Simulation summary

Compound, Space group, Method, E_hull [meV per atom], Atomization energy per atom [eV per atom], ρ_calc [g/cc], Heat of formation with spin-orbit effects included [eV per atom]
C20H18Br4Cl2I2N2O2, "P-1, No. 2", r2SCAN+rVV10, 277, 4.56, 2.46, -0.094